According to DFT (PBEsol), a sheet of MoSe2 (+2.4% uniaxial strain in its plane, at right angles to a shortest lattice vector) has a lowest optical phonon frequency at Γ (imaginary shown as negative) of 165.5 cm^-1.

According to PBE+D3(BJ), trigonal Se (P3221) (applied [1-100]–[0001] shear of +4.5%) has a lowest optical phonon frequency at Γ (imaginary shown as negative) of 123.3 cm^-1.

According to PET-OMat-S+D3(BJ) (machine-learned potential), Al2NP (R3m) (uniaxial strain ε = -2.25% along [0001]) has a lowest optical phonon frequency at Γ (imaginary shown as negative) of 144.6 cm^-1.

At the DFT (PBEsol) level, ScAl5N6 (C2/m) (uniaxial strain ε = -1% along [010]) shows a lowest optical phonon frequency at Γ (imaginary shown as negative) of 252.2 cm^-1, a one-third of the trace of the high-frequency dielectric tensor of 6.065 and a long-wavelength index of refraction (isotropic average) of 2.463.

According to DFT (PBEsol), BaZnF4 (Cmc21) (uniaxial [100] strain of +1%, laterally clamped) has a lowest optical phonon frequency at Γ (imaginary shown as negative) of 48.55 cm^-1, a one-third of the trace of the high-frequency dielectric tensor of 2.560 and a long-wavelength index of refraction (isotropic average) of 1.600. In experiments on unstrained BaZnF4 (Cmc21), the refractive index is 1.499 (at 1060 nm, least principal value).

At the PET-OMat-S (machine-learned potential) level, rocksalt LaS (Fm-3m) ((001) in-plane biaxial strain of +2%) shows a lowest optical phonon frequency at Γ (imaginary shown as negative) of 225.2 cm^-1.

According to rev-vdW-DF2, HfSSe (P3m1) (+3% biaxial strain in (0001), no Poisson relaxation) has a lowest optical phonon frequency at Γ (imaginary shown as negative) of 101.3 cm^-1.

According to MACE-MPA-0 (machine-learned potential), Sn3STe2 (I4/mmm) has a lowest optical phonon frequency at Γ (imaginary shown as negative) of -111.3 cm^-1.

At the DFT (PBEsol) level, Sn3Si5 (P-43m) shows a lowest optical phonon frequency at Γ (imaginary shown as negative) of 64.65 cm^-1.

At the optB88-vdW level, cubic SrTiO3 (Pm-3m) shows a lowest optical phonon frequency at Γ (imaginary shown as negative) of -73.27 cm^-1.

At the rigid-ion Morse (force field) level, Ba2SrTi3O9 (Cm) (remark: doubtful) shows a lowest optical phonon frequency at Γ (imaginary shown as negative) of 119.7 cm^-1.

At the DFT-LDA level, NbS2 (P63/mmc) shows a lowest optical phonon frequency at Γ (imaginary shown as negative) of 44.92 cm^-1.